First-principles data

According to PET-OMat-S (machine-learned potential), Ni9PtCo2 [P4/mmm, tetragonal] has an elastic modulus C44 of 126.0 GPa.
At the PET-OMat-S (machine-learned potential) level, Ni2ThSi2 [I4/mmm, tetragonal] shows an elastic modulus C44 of 81.68 GPa, a VRH Poisson's ratio of 0.290, a polycrystalline longitudinal elastic wave velocity vl of 5.380 km/s, a polycrystalline transverse sound velocity of 2.925 km/s and a Debye temperature derived from elastic moduli of 386.6 K.
At the PET-OMat-S (machine-learned potential) level, WTaSi2C4 [P3m1, trigonal] shows an elastic modulus C44 of 47.48 GPa, a VRH Poisson's ratio of 0.326, a polycrystalline longitudinal elastic wave velocity vl of 6.269 km/s, a polycrystalline transverse sound velocity of 3.186 km/s and a Debye temperature derived from elastic moduli of 463.6 K.
At the SevenNet-l3i5 (machine-learned potential) level, ordered Mg0.8Cd0.2O [I4/mmm, tetragonal] shows an elastic modulus C44 of 84.09 GPa, a VRH Poisson's ratio of 0.276, a polycrystalline longitudinal elastic wave velocity vl of 7.535 km/s, a polycrystalline transverse sound velocity of 4.190 km/s and a Debye temperature derived from elastic moduli of 631.1 K.
At the EAM (force field) level, hcp aluminium [P6_3/mmc, hexagonal] shows an elastic modulus C44 of 24.80 GPa, a VRH Poisson's ratio of 0.330, a polycrystalline longitudinal elastic wave velocity vl of 6.786 km/s, a polycrystalline transverse sound velocity of 3.417 km/s and a Debye temperature derived from elastic moduli of 445.6 K. Experiment gives Al (Fm-3m) a Poisson's ratio of 0.35 (refined aluminium), a longitudinal speed of sound of 6300 m/s (293 K), a transverse speed of sound of 3040 m/s (298 K, rolled) and a Debye temperature of 395 K (from electrical resistivity).
According to PET-MAD-S 1.6+D3(BJ) (machine-learned potential), Y4As2S3 [P-6m2, hexagonal] has an elastic modulus C44 of 31.02 GPa, a VRH Poisson's ratio of 0.284, a polycrystalline longitudinal elastic wave velocity vl of 5.193 km/s, a polycrystalline transverse sound velocity of 2.852 km/s and a Debye temperature derived from elastic moduli of 322.2 K.
At the PBEsol level, BiAlSr2O6 [P4/mmm, tetragonal] shows an elastic modulus C44 of 85.39 GPa, a VRH Poisson's ratio of 0.229, a polycrystalline longitudinal elastic wave velocity vl of 6.347 km/s, a polycrystalline transverse sound velocity of 3.765 km/s and a Debye temperature derived from elastic moduli of 529.0 K.
According to EAM (force field), Ni3Pt2Co3 [P-4m2, tetragonal] has an elastic modulus C44 of 93.60 GPa, a VRH Poisson's ratio of 0.363, a polycrystalline longitudinal elastic wave velocity vl of 4.606 km/s, a polycrystalline transverse sound velocity of 2.139 km/s and a Debye temperature derived from elastic moduli of 316.4 K.